Simulation summary

4H-SiC [P63mc], Cd on C's site, 4H polytype, hexagonal (h) C site, neutral, 2 unpaired electrons, 1e20 defects/cm³, averaged over directions by HSE06 (partly with r2SCAN force constants) + T-matrix and Boltzmann transport (remark: the same calculation in r2SCAN missed its lab check; leaves out scattering by the defect's spin or reorientation; from a small supercell, whose images affect the defect strongly) => lattice thermal conductivity suppression (1 − κL/κL,0) at 300 K 74 %, increase in inverse thermal conductivity at 300 K 5.9 m K/kW
(111)-oriented silicon with hydrogen surface termination outside the reaction site, band of the bend of SiH bonded to two Cl and Si (2 modes per cell) at the reacting site after the step SiHCl3(g) → SiHCl2* + Cl* (at two neighbouring top atoms (bare Si and bare Si)), simulation cell of 1.2 nm² by rev-vdW-DF2 (remark: the product may have lower forms) => harmonic vibrational frequency (intensity-weighted average) 740 cm-1
organosilicate glass (SiCOH) with 25% of its bridges as Si-CH2-Si (Si32C16O48H32 model), reaction Si-C + HBr → Si-Br + H-C of one molecule with one Si-C bond, a single 1.87 Å bond, picked for its low TS energy, between the attacked Si (bound to 2 O, 2 C) and the leaving C (bound to 2 H, 2 Si, angles to the bond 108°, 108°, 120°) by rev-vdW-DF2 on r2SCAN+rVV10 geometries (remark: the same calculation in r2SCAN+rVV10 missed its lab check on reaction energies; the glass is a bond-switching model) => ΔrE relative to the infinitely separated molecule and glass, negative if exoergic 0.05 eV
a rearranged form of bare monoclinic ZrO2(001), after adsorbing 2.8 HBr per nm², 1.07 nm² cell by r2SCAN+rVV10 (remark: a rebuilt layer, which a real surface needn't reach) => Q_Bader (mean, before modification) of surface Zr that ends up bonded to 1 added Br 2.61 e, final-state mean Bader charge of surface zirconium bonded to 1 added Br 2.61 e, initial mean bond distance to back-bonded O neighbors, intact bonds, for surface Zr that takes up 1 added Br 2.102 Å, mean d(Zr–O) of intact back bonds, post-modification, surface Zr with 1 added Br 2.130 Å